{"compound": "FrPtCl5F", "space_group": "Cm, #8", "method": "PET-MAD-S 1.6 (machine-learned potential)", "remark": "doubtful: the cell and its end members may not have kept one structure", "enthalpy of mixing ΔH_mix from the R-3m end members FrPtF6 and FrPtCl6 [meV atom⁻¹]": -16.00}